DFT results

monoclinic hafnia (space group P2$_{1}$/c, No. 14), Te-for-O substitution (TeO), O site surrounded by 3 Hf atoms averaging 2.08 Å away, m$_{tot}$(q = +3) = 1 μB, m$_{tot}$(q = +2) = 0 μB, q = +3 not in its ground-state configuration by HISS (remark: it has rearranged away from the named sites; one charge is never the lowest (negative U); such values missed their lab check) → reorganization energy in charge state +3, from the optimized geometry of charge state +2 1.04 eV, Huang–Rhys factor for lattice relaxation after the charge-state change +2 → +3, evaluated in charge state +3 26, accepting-mode phonon energy ħΩ for charge state +3, along the +3/+2 configuration coordinate 33 meV, reorganization energy in charge state +2, from the optimized geometry of charge state +3 1.10 eV, Huang–Rhys factor for lattice relaxation after the charge-state change +3 → +2, evaluated in charge state +2 28, accepting-mode phonon energy ħΩ for charge state +2, along the +3/+2 configuration coordinate 33 meV
β-silicon nitride, Rh interstitial (Rh$_\text{i}$), total magnetic moment 1 μB for q = -2 and 0 μB for q = -3 by r2SCAN meta-GGA (remark: one charge is never the lowest (negative U); the same atoms are lower as another defect; such values missed their lab check) → reorganization energy in charge state -2, from the optimized geometry of charge state -3 0.87 eV, Huang–Rhys factor for lattice relaxation after the charge-state change -3 → -2, evaluated in charge state -2 19, accepting-mode phonon energy ħΩ for charge state -2, along the -2/-3 configuration coordinate 38 meV, reorganization energy in charge state -3, from the optimized geometry of charge state -2 1.25 eV, Huang–Rhys factor for lattice relaxation after the charge-state change -2 → -3, evaluated in charge state -3 18, accepting-mode phonon energy ħΩ for charge state -3, along the -2/-3 configuration coordinate 62 meV
hexagonal gallium(III) nitride, N vacancy neighboring a Sn-for-Ga substitution (VN–SnGa), total magnetic moment 0 μB for q = +2 and 1 μB for q = +1 by HISS (remark: such values missed their lab check) → reorganization energy in charge state +2, from the optimized geometry of charge state +1 0.75 eV, Huang–Rhys factor for lattice relaxation after the charge-state change +1 → +2, evaluated in charge state +2 24, accepting-mode phonon energy ħΩ for charge state +2, along the +2/+1 configuration coordinate 27 meV, reorganization energy in charge state +1, from the optimized geometry of charge state +2 0.75 eV, Huang–Rhys factor for lattice relaxation after the charge-state change +2 → +1, evaluated in charge state +1 22, accepting-mode phonon energy ħΩ for charge state +1, along the +2/+1 configuration coordinate 29 meV
4H-silicon carbide, Co interstitial (Co$_\text{i}$), total spin moment of 2 μB in the +1 charge state and 1 μB in the 0 charge state, with a metastable structure in the 0 charge state by r2SCAN meta-GGA (remark: one charge is never the lowest (negative U); such values missed their lab check) → reorganization energy in charge state +1, from the optimized geometry of charge state 0 0.91 eV
diamond cubic Si (space group Fd-3m), Pt on Si's site, net spin 0 μB at charge +2 and 1 μB at charge +1 by DD-r²SCAN (remark: such values missed their lab check) → reorganization energy in charge state +2, from the optimized geometry of charge state +1 0.11 eV, Huang–Rhys factor for lattice relaxation after the charge-state change +1 → +2, evaluated in charge state +2 7.2, accepting-mode phonon energy ħΩ for charge state +2, along the +2/+1 configuration coordinate 16 meV, reorganization energy in charge state +1, from the optimized geometry of charge state +2 0.12 eV, Huang–Rhys factor for lattice relaxation after the charge-state change +2 → +1, evaluated in charge state +1 7.8, accepting-mode phonon energy ħΩ for charge state +1, along the +2/+1 configuration coordinate 16 meV
low quartz (silicon dioxide), Be-for-Si substitution (BeSi), total magnetic moment 1 μB for q = +1 and 0 μB for q = 0 by HISS (remark: the same atoms are lower as another defect; the spin is unsure; such values missed their lab check) → reorganization energy in charge state +1, from the optimized geometry of charge state 0 1.36 eV, Huang–Rhys factor for lattice relaxation after the charge-state change 0 → +1, evaluated in charge state +1 29, accepting-mode phonon energy ħΩ for charge state +1, along the +1/0 configuration coordinate 39 meV, reorganization energy in charge state 0, from the optimized geometry of charge state +1 1.72 eV, Huang–Rhys factor for lattice relaxation after the charge-state change +1 → 0, evaluated in charge state 0 33, accepting-mode phonon energy ħΩ for charge state 0, along the +1/0 configuration coordinate 45 meV